compound & symmetry & system & method & remark & result \\
\hline
aqueous reaction SiF₃-NHSiH₃ + NH₂O⁻ (Si–N scission, SiN_x cluster model) & - & 3 additional explicit water molecules, 1 M etchant, associative mechanism & ωB97M-V/SMD//B3LYP-D4 & this method missed its lab check; in ωB97M-V/SMD it lies below a neighboring minimum, so is no barrier from that side & ΔG_TS4 relative to the sum of the isolated reactants (H transfer, T = 25 °C) -37.1 kJ mol⁻¹; Gibbs free energy of TS5 (H transfer) relative to the separated reactants at 25 °C -52.0 kJ mol⁻¹ \\
nickel monoaluminide & No. 221 & surface step running in the [011] direction on the (100) facet with aluminum termination, unreconstructed, one layer high, from the vicinal (6 -1 1) surface with terraces 12.2 Å wide, third lowest-energy edge termination in PBEsol at midway chemical potentials, whose least coordinated atom is Al with 4 neighbours, with 1 more Al atom per period than the crystal and its terraces would have & RPBE on rescaled PBEsol geometries & the same calculation in r2SCAN+rVV10 missed its lab check & step energy per repeat unit at the midpoint of the pure-element chemical potential limits 1150 meV; step line energy at the midpoint of the chemical potential range bounded by the pure elements 278.9 meV/Å; step formation energy per period in the Ni-rich limit (μ_Ni of pure Ni) 1794 meV; step formation energy per period in the Al-rich limit (μ_Al of pure Al) 506 meV \\
wurtzite AlN with Sc on 41.7% of the cation sites, with the dopants confined to every second basal plane & - & stress-free, Al28Sc20N48 cell & HSE06 on r²SCAN+rVV10 geometries & this method missed its lab check & calculated band gap (counting any defect levels) 4.58 eV \\
free-standing β-Ga₂O₃ (2̄01) slab (C2/m phase) with 6 cation layers & - & indexed on a 12.2 × 3.0 × 5.8 Å cell, 2×1 cell, with 1 × (3 O replaced by 2 N) on each face per 45 Å² cell & r²SCAN+rVV10 & not checked against measurements & mean bond length of N bound to 4 cations (inside the film) 1.96 Å; mean Bader charge of N bound to 4 cations (inside the film) -1.58 e \\
[Nb(C₄H₄O₆)(OH)₃(H₂O)] = [NbO(C₄H₄O₆)(OH)₂]⁻ + H₂O + H⁺ in water & - & ligand, in any protonation state: L-tartrate & ωB97M-V/SMD//B3LYP-D4 with 12 explicit outer waters plus a DLPNO-CCSD(T) correction found without them & the same calculation in ωB97M-V/SMD missed its lab check; the method's mean absolute error on like measurements is 1.9 log units & pKa (25 °C) 0.2 \\
amorphous In-Ga-Zn oxide (In:Ga:Zn = 1:1:2) & - & O atom (bonded to 2 In and 1 Zn; 3.36 Å from the defect) at interstitial H (charge -1; as a hydroxyl; nearest metals Ga at 2.3 Å, Zn at 2.4 Å, Zn at 2.5 Å, Ga at 2.6 Å and In at 2.8 Å) & r2SCAN & such values missed their lab check; a learned potential made the glass; metals trap two of the electrons, and in HSE06 such forms are almost never as stable as charge +1; includes a lasting rearrangement of the glass & oxygen-17 quadrupolar coupling C_Q 4.04 MHz; quadrupolar asymmetry 0.76 \\
amorphous In-Ga-Zn oxide (In:Ga:Zn = 2:3:1) & - & O atom (neighbours Zn at 1.95 Å (which has 4 O), In at 2.09 Å (4 O), In at 2.14 Å (5 O), In at 2.24 Å (7 O); 3.15 Å from the defect) at an O vacancy (charge +1; the missing O was bonded to 2 In, 1 Ga and 1 Zn; nearest metals Zn at 1.6 Å, In at 1.9 Å, In at 2.4 Å, Ga at 2.6 Å and Ga at 3.7 Å) & LAK on r²SCAN geometries & not checked against measurements; a learned potential made the glass; it may ionize in a larger cell; this form is never the stable one in HSE06 & ¹⁷O isotropic hyperfine coupling constant -63.9 MHz; ¹⁷O hyperfine principal value (smallest in magnitude) -53.7 MHz; principal value of A(¹⁷O) with the second-largest magnitude -54.1 MHz; ¹⁷O HFC tensor principal value of greatest magnitude -83.9 MHz \\
N(CH₃)₃ on Al-terminated γ-TiAl(110) & - & - & optB88-vdW//rev-vdW-DF2 & the same calculation in rev-vdW-DF2 missed its lab check on binding energies & harmonic ΔG_ads at 200 °C, 10 Pa 0.16 eV; harmonic ΔG_ads at 300 °C, 10 Pa 0.41 eV; harmonic ΔG_ads at 400 °C, 10 Pa 0.66 eV \\
F-covered monoclinic HfO₂(1̄11), 18.3 F atoms/nm² & - & ligand transfer F* + SiCl2(CH3)2 → Cl* + SiFCl(CH3)2, which hands Cl to a top Hf atom (originally bonded to 5 F and 3 O), surface unit cell of 1.31 nm² & RPBE//r²SCAN+rVV10 & not checked against measurements; includes a rearrangement after desorption; the ligand ends on another atom; the starting site has a lower form; the surface is metastable, as it has a lower form & desorption energy (E_des) of the gas-phase product -1.99 eV \\
diamond cubic Si & Fd-3m & N on Si's site next to interstitial C, charge +1, atom: C with 4 Si at 1.86 to 2.04 Å, part of the defect & PBEsol ΔSCF on r²SCAN geometries & such values missed their lab check; one k-point can split like atoms by about 0.3 eV & C 1s core-level shift with respect to C_Si in the 0 charge state 0.27 eV \\
the gas-phase reaction Bi(OMe)3 → Bi(OMe)2 + OMe & - & - & r²SCAN-D4//PBE0-D3(BJ) & not checked against measurements & bond dissociation enthalpy, ΔH_298 255.3 kJ mol⁻¹ \\
unsupported 6-cation-layer slab model of the rutile (P42/mnm) SnO₂ (101) surface & - & each surface carrying 1 added HCl per 27 Å² & PBEsol on r²SCAN+rVV10 geometries & not checked against measurements; sensitive to the arrangement of H & magnitude of the vacuum-level offset between the two faces 0.00 eV \\
Cl_O defect in a-In-Ga-Zn-O with a cation ratio of In:Ga:Zn = 2:2:1 & - & oxygen position formerly bound to zinc (1.91 Å) and indium (2.14, 2.18, 2.25 Å), electron chemical potential at the CBM, atomic references ½Cl₂ and ½O₂ & DD-PBE0 & a learned potential made the glass; not checked against measurements; one site in one model & energy required to form the defect in charge state +1 2.47 eV; energy required to form the defect in charge state -1 3.17 eV \\
LaRu2Al2B & P4/mmm & r2SCAN structure & PBEsol + Boltzmann transport with a constant mean free path & the same calculation in r2SCAN missed its lab check & ordinary low-field Hall coefficient RH for B ∥ a at 295 K (negative for electrons) 8.52 ×10⁻¹⁰ m³/C; normal Hall coefficient at 295 K in a weak magnetic field parallel to c (negative for n-type conduction) 1.41 ×10⁻¹⁰ m³/C; ordinary Hall effect (OHE) coefficient averaged over orientations at 295 K (weak field, negative for electrons) 6.15 ×10⁻¹⁰ m³/C \\
α-cristobalite SiO₂(101) surface with a single-silanol density of 4.9 nm⁻² & - & reaction O-SiCl3* + H → O-SiCl2* + HCl (ligand's removal by a hydrogen atom; following O-H* + SiCl4 → O-SiCl3* + HCl; the grafted Si is bonded to one O of the surface), surface cell area 1.63 nm² & r²SCAN+rVV10 & not checked against measurements & energy barrier measured from the adsorbed state 0.58 eV; transition-state energy relative to the separated reactants 0.49 eV; Ea,rev (from adsorbed products) 0.57 eV; overall energy barrier including desorption (largest rise from any state to a later one) 0.58 eV \\
hydrogen-terminated 4H-SiC(0001) with one Si-H bond per top-layer Si atom & - & etch step (*C)3SiH + NF2(g) → (*C)3Si• + NHF2(g) (NF2• taking H), 0.98 nm² supercell & r²SCAN+rVV10 & on the hexagonally stacked one of this polytype's two terraces & N-H distance at the transition state (a bond that the reaction forms) 1.26 Å; scissile Si–H bond length in the transition structure 1.83 Å; TS imaginary frequency (lower bound) 1392 cm^-1 \\